Computed values

At the PET-MAD-S 1.6 (machine-learned potential) level, a neutral Sn-on-In antisite in Ag5InSnSb [Pmm2] (32-atom cell, from the pure elements) shows a defect formation energy of 0.32 eV. At the PET-MAD-S 1.6 (machine-learned potential) level, Zn substituting for Ga (site 1 of 3) in Ga3Al5N8 [Cm] (1 in 6) shows a substitutional energy of 2.23 eV. At the DFT-LDA level, a neutral C vacancy in Ge7C [P3m1] (32-atom cell) shows a density of states N(E) averaged over approximately EF ± 0.4 eV of 0.168 states/eV per atom. At the DFT (r2SCAN) level, YScInN3 [No. 156] shows an effective mass of electrons of 0.49 mₑ. At the DFT (PBE) level, the CoNiSi2(010) surface [No. 26] (d_slab = 11.5 Å) shows a density of states N(E) averaged over approximately EF ± 0.2 eV of 0.491 states/eV per atom. According to DFT (PBEsol), the rock salt RbH(001) surface [No. 225] (d_slab = 11.9 Å) has an electron affinity (EA) of 0.69 eV. At the LAK level, LiAg3 [No. 44] (remark: doubtful: it includes the strain energy of another functional's geometry) shows a ΔHf of -0.03 eV per atom. According to PET-OMat-S (machine-learned potential), a neutral Co vacancy (site 1 of 2) in TiNb3Co8 [P-4m2] (24-atom cell, from the pure elements) has a defect formation energy of 1.76 eV.